DFT results

a-InGaZnO₄ at a low density of 5.24 g/cm³, O atom (neighbours Ga at 1.80 Å (which has 3 O), Zn at 1.97 Å (4 O), Zn at 2.00 Å (4 O); 2.63 Å from the defect) at an O vacancy (charge +1; the missing O was bonded to 2 Ga and 1 Zn; nearest metals Ga at 1.8 Å, Ga at 1.8 Å, Zn at 2.2 Å, Ga at 3.2 Å and In at 3.4 Å)
functional: DFT (r2SCAN)
remark: not checked against measurements; a learned potential made the glass; this form is never the stable one in HSE06
¹⁷O isotropic hyperfine coupling constant: -48.5 MHz
¹⁷O hyperfine principal value (smallest in magnitude): -36.9 MHz
principal ¹⁷O hyperfine coupling constant of intermediate magnitude: -37.3 MHz
¹⁷O hyperfine tensor eigenvalue of greatest magnitude: -71.1 MHz